Simulation summary

formula  symmetry  functional  result
Rh2PdSn  I4/mmm, no. 139  r2SCAN meta-GGA  ρλ figure of merit for basal-plane transport 8.568 10⁻¹⁶ Ω m²; ρ × λ parallel to the c axis 7.552 10⁻¹⁶ Ω m²
SrZn3  R-3m, no. 166  PET-OMat-S (machine-learned potential)  GH 21.51 GPa; isotropic Young's modulus in the Voigt–Reuss–Hill (VRH) scheme 54.35 GPa; c11 94.81 GPa; c12 26.30 GPa; c13 11.71 GPa; c33 65.39 GPa